When the transition state for diffusion of Cl into the Ni/Si-terminated NiSi(111) surface (axes b < a < c, 1.3 Cl atoms/nm², between its most stable site on the surface and that 2.15 to 4.3 Å deep) is calculated with rev-vdW-DF2 (remark: a whole plane shifted sideways, so it may depend on the slab's size; the saddle leads to a state with a displaced host atom), the shortest Cl–Ni distance is 2.08 Å.